Computed values

Si on Hf's site near the interface of monoclinic HfO2(001) on amorphous SiO2, 3.9 Å from interface 1 on the m-HfO2 side, 7-fold O-coordinated site / HISS (remark: one site in one model; includes a wider rearrangement of the stack; involves a charge at which the stack's own anions bond to each other; the same calculation in HSE06 missed its lab check) / +2/0 transition energy with respect to the valence-band top of monoclinic HfO2 2.08 eV